{"compound": "orthorhombic TlAlSiTe4", "space_group": "No. 23", "method": "HSEsol", "ΔHf [eV/atom]": -0.36}
{"compound": "rhombohedral CsDyMg2S4", "space_group": "No. 166", "method": "r2SCAN+rVV10", "ΔHf [eV/atom]": -1.84}
{"compound": "YZr3N4", "space_group": "P4/mmm", "method": "DFT (r2SCAN)", "ΔHf [eV/atom]": -1.92}
{"compound": "orthorhombic PbBiO2Cl", "space_group": "No. 65", "method": "r2SCAN+rVV10", "ΔHf [eV/atom]": -1.49}
{"compound": "rhombohedral YBiTe3", "space_group": "No. 160", "method": "optB86b-vdW", "ΔHf [eV/atom]": -0.82}
{"compound": "tetragonal CdTe", "space_group": "No. 87", "method": "DFT (PBE)", "ΔHf [eV/atom]": -0.37, "expt.": "CdTe (F-43m): formation enthalpy -92.5 kJ/mol (single crystal, 298 K)"}
{"compound": "PrNiGe", "space_group": "P63/mmc", "method": "DFT (PBE)", "ΔHf [eV/atom]": -0.68}
{"compound": "TlSO3F", "space_group": "R-3m", "method": "rev-vdW-DF2", "ΔHf [eV/atom]": -1.42}